Relaxed structures from a DFT study of Al on Zn's site next to Na on Zn's site in ZnS (F-43m)

They can include metastable forms, forms that only their symmetry keeps from distorting, and reference structures, such as a clean host or a free molecule. Many lattices were held, and may come from another functional. Learned potentials proposed many of the starting structures, and made any amorphous part.

A supercell with the defect (1 Al, 1 Na, 108 S and 106 Zn atoms), relaxed in r2SCAN:
216
Lattice="0 16.1704 0 -16.1704 0 0 0 0 16.1704" pbc="T T T"
Zn -10.741 0.031 0.015
Zn -8.088 2.703 0.002
Zn -2.71 2.708 0.03
Zn -10.781 5.384 0.002
Zn -5.387 5.388 0.002
Zn -8.087 8.085 0.002
Zn -2.698 8.085 0.003
Zn -5.388 10.781 0.003
Zn -0.002 10.762 0.002
Al -0.037 16.141 0.037
Zn -13.477 13.446 0.053
S -14.869 1.311 1.315
S -6.734 4.05 1.349
S -1.347 4.051 1.347
S -14.825 6.745 1.35
S -9.433 6.739 1.349
S -4.042 6.738 1.348
S -12.126 9.432 1.346
S -6.735 9.434 1.348
S -9.432 12.127 1.347
S -12.113 14.824 1.345
S -9.393 1.354 1.384
S -4.057 1.351 1.35
S -12.137 4.065 1.381
S -1.352 9.428 1.352
S -14.829 12.092 1.378
S -4.036 12.133 1.353
S -6.737 14.819 1.351
S -1.366 14.855 1.366
Zn -2.738 0.04 2.737
Zn -10.773 2.698 2.691
Zn -5.404 2.71 2.704
Zn -0.03 2.708 2.71
Zn -13.48 5.412 2.711
Zn -8.087 5.394 2.696
Zn -2.702 5.4 2.702
Zn -10.777 8.086 2.693
Zn -5.392 8.085 2.695
Zn -0.003 8.085 2.697
Zn -13.465 10.756 2.717
Zn -8.087 10.779 2.693
Zn -2.696 10.772 2.696
Zn -16.144 13.454 2.716
Zn -10.773 13.472 2.699
Zn -5.398 13.472 2.695
Zn -13.457 16.138 2.7
Zn -8.067 16.167 2.718
S -12.14 1.348 4.028
S -14.826 4.033 4.034
S -9.431 4.046 4.043
S -4.043 4.047 4.043
S -12.125 6.745 4.047
S -6.737 6.739 4.042
S -1.348 6.738 4.042
S -14.829 9.426 4.049
S -9.43 9.432 4.04
S -4.042 9.432 4.042
S -12.125 12.127 4.045
S -6.736 12.125 4.041
S -1.353 12.133 4.036
S -14.825 14.825 4.049
S -9.431 14.822 4.047
S -4.043 14.817 4.043
S -6.728 1.353 4.052
S -1.35 1.351 4.057
Zn -16.168 0.001 5.412
Zn -10.785 0.001 5.388
Zn -5.389 0.001 5.389
Zn -13.476 2.692 5.396
Zn -8.087 2.701 5.392
Zn -2.704 2.71 5.404
Zn -10.777 5.391 5.39
Zn -5.393 5.394 5.393
Zn -0.002 5.388 5.387
Zn -13.476 8.083 5.389
Zn -8.085 8.085 5.39
Zn -2.695 8.085 5.392
Zn -10.775 10.777 5.39
Zn -5.391 10.778 5.391
Zn -0.003 10.781 5.389
Zn -13.466 13.469 5.403
Zn -8.084 13.471 5.391
Zn -2.696 13.472 5.398
S -14.821 1.348 6.743
S -9.432 1.351 6.73
S -4.052 1.353 6.728
S -12.127 4.045 6.731
S -6.737 4.046 6.737
S -1.35 4.05 6.734
S -14.829 6.744 6.726
S -9.43 6.737 6.736
S -4.042 6.739 6.737
S -12.123 9.421 6.725
S -6.735 9.431 6.735
S -1.348 9.434 6.735
S -14.827 12.124 6.732
S -9.427 12.122 6.731
S -4.041 12.125 6.736
S -12.127 14.825 6.739
S -6.724 14.818 6.724
S -1.351 14.819 6.737
Zn -13.469 0 8.105
Zn -8.063 0.005 8.063
Zn -10.783 2.693 8.088
Zn -5.392 2.701 8.087
Zn -0.002 2.703 8.088
Zn -13.472 5.409 8.068
Zn -8.087 5.39 8.086
Zn -2.696 5.394 8.087
Zn -10.776 8.084 8.085
Zn -5.39 8.085 8.085
Zn -0.002 8.085 8.087
Zn -13.478 10.756 8.064
Zn -8.084 10.777 8.084
Zn -2.693 10.779 8.087
Zn -16.165 13.476 8.089
Zn -10.773 13.47 8.086
Zn -5.391 13.471 8.084
Zn -2.718 16.167 8.066
S -12.121 1.352 9.433
S -6.73 1.351 9.432
S -1.384 1.354 9.393
S -9.431 4.044 9.431
S -4.044 4.046 9.431
S -14.827 4.076 9.4
S -12.126 6.742 9.431
S -6.736 6.737 9.43
S -1.349 6.739 9.433
S -14.827 9.432 9.434
S -9.427 9.427 9.427
S -4.04 9.432 9.43
S -12.122 12.087 9.391
S -6.731 12.122 9.427
S -1.347 12.127 9.432
S -14.826 14.817 9.431
S -9.392 14.818 9.391
S -4.047 14.822 9.431
Zn -0.014 0.031 10.741
Zn -13.443 13.456 10.747
Zn -5.389 0.001 10.785
Zn -13.495 2.714 10.757
Zn -8.088 2.693 10.783
Zn -2.691 2.698 10.773
Zn -10.783 5.387 10.783
Zn -5.39 5.392 10.777
Zn -0.002 5.384 10.78
Zn -13.474 8.086 10.782
Zn -8.085 8.084 10.776
Zn -2.693 8.086 10.777
Zn -16.163 10.791 10.789
Zn -10.774 10.78 10.774
Zn -5.39 10.777 10.775
Zn -8.086 13.47 10.772
Zn -2.699 13.472 10.773
Zn -10.754 16.147 10.754
S -14.937 1.455 12.006
S -11.993 14.689 11.993
S -4.028 1.348 12.14
S -9.433 1.352 12.121
S -12.124 4.039 12.124
S -6.731 4.045 12.127
S -1.381 4.065 12.137
S -14.823 6.734 12.129
S -9.431 6.742 12.126
S -4.047 6.745 12.125
S -12.13 9.439 12.13
S -6.725 9.421 12.123
S -1.346 9.432 12.125
S -14.826 12.149 12.135
S -9.391 12.087 12.122
S -4.045 12.127 12.125
S -6.739 14.825 12.127
S -1.345 14.824 12.113
Zn -16.152 2.729 13.431
Zn -10.747 13.456 13.443
Zn -8.105 0 13.469
Zn -10.757 2.714 13.495
Zn -5.396 2.693 13.476
Zn -13.467 5.38 13.467
Zn -8.068 5.41 13.472
Zn -2.711 5.412 13.48
Zn -16.166 8.086 13.471
Zn -10.782 8.086 13.474
Zn -5.389 8.083 13.476
Zn -13.475 10.797 13.475
Zn -8.064 10.756 13.478
Zn -2.717 10.756 13.465
Zn -0.053 13.446 13.477
Zn -5.403 13.469 13.466
Na -13.466 16.139 13.466
Zn -2.7 16.138 13.457
S -6.744 1.348 14.821
S -14.831 4.046 14.83
S -4.034 4.033 14.826
S -9.4 4.076 14.827
S -12.129 6.734 14.823
S -6.726 6.744 14.829
S -1.35 6.745 14.825
S -14.82 9.435 14.82
S -9.434 9.432 14.827
S -4.049 9.426 14.829
S -12.135 12.149 14.826
S -6.732 12.124 14.827
S -1.378 12.092 14.829
S -9.431 14.817 14.826
S -4.049 14.825 14.825
S -1.315 1.311 14.869
S -12.006 1.455 14.937
S -14.996 14.73 14.996
Zn -2.716 13.455 16.144
Zn -5.413 0.001 16.168
Zn -13.431 2.729 16.151
Zn -16.166 5.406 16.166
Zn -13.471 8.085 16.166
Zn -10.789 10.791 16.163
Zn -8.089 13.476 16.165

A supercell with the defect (1 Na, 108 S and 107 Zn atoms, charge -1), relaxed in r2SCAN:
216
Lattice="0 16.1704 0 -16.1704 0 0 0 0 16.1704" pbc="T T T"
Zn 0 0.003 0
Zn -13.456 2.694 0
Na -8.085 2.693 0.002
Zn -2.715 2.696 -0.001
Zn -5.369 5.411 0.025
Zn 0 5.387 0
Zn -13.495 8.105 0.004
Zn -8.086 8.066 0
Zn -10.777 10.78 0
Zn -5.393 10.78 0
Zn 0 10.78 0
Zn -8.085 13.494 0
Zn -2.675 13.455 0.004
Zn -10.802 16.149 0.025
S -14.82 1.348 1.347
S -1.35 4.042 1.347
S -6.738 9.43 1.347
S -9.432 12.13 1.347
S -4.044 1.343 1.352
S -12.126 4.047 1.353
S -14.827 6.74 1.35
S -9.438 6.736 1.353
S -4.005 6.776 1.352
S -12.13 9.437 1.351
S -1.338 9.443 1.353
S -14.832 12.118 1.353
S -4.04 12.124 1.35
S -12.166 14.785 1.352
S -6.732 14.824 1.352
S -1.343 14.821 1.35
S -9.561 1.218 1.476
S -6.61 4.17 1.475
Zn -2.699 0.005 2.69
Zn -10.8 2.668 2.717
Zn -5.369 2.721 2.717
Zn 0 2.695 2.692
Zn -13.471 5.386 2.691
Zn -8.059 5.411 2.716
Zn -2.697 5.394 2.698
Zn -10.776 8.081 2.691
Zn -5.387 8.083 2.698
Zn 0 8.085 2.698
Zn -13.475 10.78 2.698
Zn -8.085 10.78 2.692
Zn -2.695 10.78 2.698
Zn -10.783 13.477 2.698
Zn -5.394 13.479 2.691
Zn 0 13.476 2.698
Zn -8.11 16.149 2.716
Zn -13.473 16.167 2.698
S -6.732 1.343 4.041
S -1.343 1.345 4.045
S -14.827 4.046 4.045
S -9.438 4.048 4.041
S -12.129 6.74 4.044
S -1.343 6.743 4.047
S -14.823 9.433 4.046
S -9.436 9.437 4.045
S -4.038 9.437 4.047
S -12.132 12.124 4.047
S -6.734 12.124 4.045
S -1.347 12.128 4.045
S -14.827 14.818 4.047
S -4.041 14.822 4.044
S -12.166 1.343 4.081
S -4.004 4.048 4.08
S -6.733 6.776 4.08
S -9.437 14.785 4.08
Zn -5.394 0.004 5.386
Zn -13.496 2.699 5.41
Zn -8.086 2.696 5.371
Zn -2.675 2.691 5.41
Zn -10.776 5.387 5.387
Zn -5.387 5.393 5.388
Zn 0 5.394 5.39
Zn -13.474 8.084 5.389
Zn -8.089 8.105 5.41
Zn -2.694 8.086 5.391
Zn -10.784 10.78 5.39
Zn -5.387 10.78 5.39
Zn 0 10.78 5.391
Zn -13.476 13.475 5.391
Zn -8.081 13.456 5.41
Zn -2.696 13.477 5.389
Zn -10.783 16.168 5.388
Zn 0 16.167 5.39
S -14.833 1.342 6.747
S -9.432 1.348 6.735
S -4.04 1.345 6.742
S -12.13 4.046 6.742
S -6.738 4.043 6.735
S -1.338 4.049 6.747
S -14.823 6.741 6.738
S -9.436 6.741 6.742
S -4.038 6.743 6.741
S -12.131 9.433 6.738
S -6.732 9.443 6.747
S -1.346 9.434 6.739
S -14.824 12.127 6.739
S -9.438 12.118 6.747
S -4.039 12.128 6.738
S -12.132 14.818 6.741
S -6.734 14.821 6.742
S -1.347 14.82 6.738
Zn -8.085 0.003 8.085
Zn -10.777 2.695 8.085
Zn -5.393 2.695 8.085
Zn 0 2.695 8.085
Zn -13.475 5.394 8.085
Zn -8.085 5.387 8.085
Zn -2.695 5.394 8.085
Zn -10.784 8.085 8.085
Zn -5.387 8.085 8.085
Zn 0 8.086 8.085
Zn -13.476 10.78 8.085
Zn -8.085 10.78 8.085
Zn -2.694 10.78 8.085
Zn -10.784 13.476 8.085
Zn -5.387 13.475 8.085
Zn 0 13.475 8.085
Zn -13.475 16.167 8.085
Zn -2.695 16.167 8.085
S -12.13 1.345 9.428
S -6.738 1.348 9.435
S -1.338 1.342 9.423
S -14.832 4.049 9.423
S -9.432 4.042 9.435
S -4.04 4.046 9.428
S -12.132 6.743 9.429
S -6.734 6.74 9.428
S -1.347 6.741 9.432
S -14.824 9.434 9.431
S -9.438 9.443 9.423
S -4.039 9.433 9.432
S -12.131 12.128 9.432
S -6.732 12.118 9.422
S -1.346 12.127 9.431
S -14.823 14.82 9.432
S -9.436 14.82 9.428
S -4.038 14.818 9.428
Zn -10.776 0.004 10.783
Zn -13.495 2.691 10.76
Zn -8.085 2.695 10.8
Zn -2.675 2.699 10.76
Zn -10.783 5.393 10.783
Zn -5.394 5.386 10.784
Zn 0 5.394 10.78
Zn -13.476 8.086 10.78
Zn -8.081 8.105 10.76
Zn -2.696 8.084 10.781
Zn -10.784 10.78 10.78
Zn -5.387 10.78 10.78
Zn 0 10.78 10.78
Zn -13.474 13.477 10.781
Zn -8.089 13.455 10.76
Zn -2.694 13.475 10.779
Zn -5.387 16.167 10.782
Zn 0 16.167 10.78
S -14.827 1.345 12.125
S -9.437 1.342 12.129
S -4.005 1.343 12.089
S -12.165 4.047 12.09
S -6.733 4.049 12.129
S -1.343 4.046 12.125
S -14.827 6.743 12.123
S -4.041 6.74 12.126
S -9.437 6.776 12.09
S -12.132 9.437 12.123
S -6.734 9.437 12.125
S -1.347 9.433 12.124
S -14.823 12.128 12.124
S -9.436 12.124 12.125
S -4.038 12.124 12.123
S -12.129 14.821 12.126
S -6.733 14.785 12.089
S -1.343 14.818 12.123
Zn -13.471 0.004 13.479
Zn -10.801 2.72 13.453
Zn -5.371 2.669 13.453
Zn 0 2.695 13.478
Zn -13.473 5.393 13.473
Zn -8.113 5.411 13.456
Zn -2.699 5.386 13.479
Zn -10.783 8.082 13.472
Zn -5.395 8.081 13.48
Zn 0 8.085 13.472
Zn -13.475 10.78 13.472
Zn -8.085 10.78 13.478
Zn -2.695 10.78 13.472
Zn -10.776 13.479 13.479
Zn -5.387 13.478 13.472
Zn 0 13.476 13.472
Zn -8.06 16.149 13.454
Zn -2.698 16.168 13.472
S -6.61 1.22 14.695
S -9.56 4.169 14.697
S -12.126 1.343 14.817
S -1.35 1.349 14.823
S -14.82 4.042 14.823
S -4.045 4.048 14.817
S -6.733 6.736 14.818
S -1.343 6.74 14.819
S -12.165 6.775 14.818
S -14.832 9.442 14.817
S -9.432 9.43 14.823
S -4.04 9.437 14.819
S -12.13 12.123 14.819
S -6.738 12.13 14.823
S -1.337 12.118 14.817
S -14.827 14.821 14.819
S -9.438 14.824 14.818
S -4.004 14.785 14.818
Zn -10.802 5.41 16.146
Zn -5.368 16.149 16.145
Zn -2.676 8.105 16.166
Zn -13.495 13.455 16.166
